SrCaRu4P4 (Cmmm) / GGA-PBEsol / N(E) within ~0.4 eV of EF 0.316 states/eV per atom / Hill-averaged shear modulus GH 74.97 GPa / isotropic Young's modulus in the Voigt–Reuss–Hill (VRH) scheme 177.3 GPa / frequency of the highest optical mode at Γ in the computed cell 417.2 cm^-1 / formation energy referenced to the I4/mmm phases of SrRu2P2 and CaRu2P2 16.28 meV per atom / Poisson's ratio (Voigt–Reuss–Hill average) 0.182
4Hb-TaS2 (P63/mmc), biaxially strained by -2.25% in the (11-20) plane, cell otherwise fixed / r2SCAN+D3(BJ) / N(E) within ~0.4 eV of EF 0.489 states/eV per atom / strain energy 8.861 meV per atom / direction-averaged in-plane stress σip (positive for tension) -3.484 GPa
As2 P1 Sb3 Y6 (C2/m) / HSE / N(E) within ~0.4 eV of EF 0.104 states/eV per atom
Ba2Zn4Al2SiGe (Amm2) / r2SCAN+SOC / N(E) within ~0.4 eV of EF 0.316 states/eV per atom / formation energy referenced to the I4mm phases of BaZn2AlGe and BaZn2AlSi -1.233 meV per atom
ordered PtSSe0.5Te0.5 (P1) / HSE06+D3(BJ) / N(E) within ~0.4 eV of EF 0.176 states/eV per atom
In1 La1 Mg1 Zn2 (F222) / r2SCAN+SOC / N(E) within ~0.4 eV of EF 0.524 states/eV per atom
Al2 F8 Ta1 (C2/m) / r²SCAN (remark: doubtful: a missing or small moment may come from starting with too little spin, or none) / N(E) within ~0.4 eV of EF 0.439 states/eV per atom
Au1 Ba1 (P63/mmc) / vdW-DF3-opt2 / N(E) within ~0.4 eV of EF 0.755 states/eV per atom
La4Ni2Zn2BC (I4/mmm) / r²SCAN / N(E) within ~0.4 eV of EF 0.712 states/eV per atom / frequency of the highest optical mode at Γ in the computed cell 760.9 cm^-1
Al3 Co2 Nb1 (P4/mmm) / GGA-PBEsol / N(E) within ~0.4 eV of EF 0.534 states/eV per atom
Ir1 Nb1 Ni2 Ta2 (I4mm) / HSE / N(E) within ~0.4 eV of EF 0.677 states/eV per atom / formation energy referenced to the P4/mmm phases of Nb3IrNi2 and Ta3IrNi2 -3.748 meV per atom
Sr3Fe2PbO9 (P-3m1) / PBEsol+SOC / N(E) within ~0.4 eV of EF 0.287 states/eV per atom / largest on-site spin moment 2.942 Bohr magnetons / largest single-atom μ_orb (magnitude) 0.020 Bohr magnetons